Calculated properties

[DFT-r2SCAN] HfZrSbP [#186]: shear elastic modulus = 74.1 GPa, elastic modulus = 186 GPa, negative ratio of transverse to axial strain = 0.25, mass per unit volume = 8.38 g/cc, bulk modulus = 124 GPa, universal elastic anisotropy (AU) = 0.74
[DFT-r2SCAN] ZrCoCu [#63]: shear elastic modulus = 57.6 GPa, elastic modulus = 155 GPa, negative ratio of transverse to axial strain = 0.34, mass per unit volume = 8.18 g/cc, bulk modulus = 165 GPa, universal elastic anisotropy (AU) = 0.54
[DFT-r2SCAN] PtSi [#140]: shear elastic modulus = 41.1 GPa, elastic modulus = 112 GPa, negative ratio of transverse to axial strain = 0.36, mass per unit volume = 9.45 g/cc, bulk modulus = 134 GPa, universal elastic anisotropy (AU) = 6.9; vs experiment: PtSi (MnP type, Pnma): density = 12.394 g/cm³ (X-ray density)
[DFT-r2SCAN] Y2CoGa8 [#123]: shear elastic modulus = 51.8 GPa, elastic modulus = 129 GPa, negative ratio of transverse to axial strain = 0.25, mass per unit volume = 6.77 g/cc, bulk modulus = 85.9 GPa, universal elastic anisotropy (AU) = 0.07
[DFT-r2SCAN] Y6CSe5 [C2/m]: shear elastic modulus = 49.9 GPa, elastic modulus = 125 GPa, negative ratio of transverse to axial strain = 0.25, mass per unit volume = 5.70 g/cc, bulk modulus = 82.4 GPa, universal elastic anisotropy (AU) = 0.65
[DFT-r2SCAN] SmPtSn [#62]: shear elastic modulus = 46.3 GPa, elastic modulus = 122 GPa, negative ratio of transverse to axial strain = 0.32, mass per unit volume = 11.4 g/cc, bulk modulus = 112 GPa, universal elastic anisotropy (AU) = 0.30
[DFT-r2SCAN] Cr3N2 [R-3c]: shear elastic modulus = 116 GPa, elastic modulus = 287 GPa, negative ratio of transverse to axial strain = 0.24, mass per unit volume = 6.21 g/cc, bulk modulus = 181 GPa, universal elastic anisotropy (AU) = 0.04
[r²SCAN+rVV10] BaAu2SnTe4 [I222]: shear elastic modulus = 10.4 GPa, elastic modulus = 27.6 GPa, negative ratio of transverse to axial strain = 0.33, mass per unit volume = 7.04 g/cc, bulk modulus = 25.0 GPa, universal elastic anisotropy (AU) = 1.3
[r²SCAN+U] TiP3O9 [#9]: shear elastic modulus = 40.3 GPa, elastic modulus = 95.6 GPa, negative ratio of transverse to axial strain = 0.19, mass per unit volume = 2.86 g/cc, bulk modulus = 49.9 GPa, universal elastic anisotropy (AU) = 0.43
[DFT-r2SCAN] Ca2Au5Zn5 [Pmmm]: shear elastic modulus = 32.9 GPa, elastic modulus = 88.2 GPa, negative ratio of transverse to axial strain = 0.34, mass per unit volume = 10.3 g/cc, bulk modulus = 91.4 GPa, universal elastic anisotropy (AU) = 0.14
[DFT-r2SCAN] marcasite-type OsP2 [Pnnm]: shear elastic modulus = 172 GPa, elastic modulus = 410 GPa, negative ratio of transverse to axial strain = 0.19, mass per unit volume = 9.44 g/cc, bulk modulus = 219 GPa, universal elastic anisotropy (AU) = 0.44; vs experiment: density = 9.531 g/cm³ (loellingite, 298 K)
[DFT-r2SCAN] LaMg3Ge2 [C2/m]: shear elastic modulus = 28.3 GPa, elastic modulus = 73.0 GPa, negative ratio of transverse to axial strain = 0.29, mass per unit volume = 4.40 g/cc, bulk modulus = 57.6 GPa, universal elastic anisotropy (AU) = 1.5